DFT results

Formula  Space group  System  Functional  Remark  Electron band mass [m_0]
monoclinic GaI3Na2  C2/m, monoclinic  C2/m ordered phase  DFT (PBEsol)  -  0.45
monoclinic C6H4INO  P2_1, monoclinic  -  r2SCAN+D3(BJ)  doubtful  2.95
monoclinic CN4SiSr2  C2/m, monoclinic  -  WC  -  0.57
cubic CaF6Mn  Fm-3m, cubic  -  vdW-DF-C09  doubtful  4.71
LiH3O2  C2/m  +1.5% biaxial strain in the (001) plane, other dimensions held  rev-vdW-DF2  -  0.56
triclinic C4H6Cl10Si4  P-1, triclinic  under an applied pressure of 2 GPa  rVV10  -  0.91
orthorhombic Hg2MgTe6Zn3  Pmm2, orthorhombic  under an applied pressure of 3 GPa  DFT (r2SCAN)  -  0.10
Ag2CO3  P21/m  +0.75% uniaxial strain along [100]  DFT (r2SCAN)  -  0.72